DFT results

Q: What does PBEsol give for Zn2GeSiN4 (P21, No. 4)?
A: The a is 5.345 Å, the unit-cell parameter b is 5.102 Å, the c is 6.329 Å, the ρ is 5.532 g/cc, the average nearest-neighbor distance ⟨dNN⟩ is 1.842 Å and the conventional unit cell angle β is 90.27 deg.

Q: What does PBE give for CdPbS2 (P-4m2)?
A: The cell volume per atom is 31 A^3/atom.